| Crystal | Functional | Minimum bond length from adsorbed-species carbon to surface ruthenium [angstrom] | Minimum bond length from adsorbed-species nitrogen to surface ruthenium [angstrom] | Longest carbon-nitrogen bond length in the adsorbate [angstrom] | Carbon–hydrogen bond length in the adsorbate [angstrom] |
|---|---|---|---|---|---|
| CHNC adsorbed on Ru(0001) | rev-vdW-DF2 | 2.00 | 2.21 | 1.39 | 1.10 |